First-principles data

Calculations on Pt<sub>3</sub>C (space group R-3c) with DFT (LDA) (remark: doubtful: it includes the strain energy of another functional's geometry) yield a formation energy per atom of 0.40 eV per atom.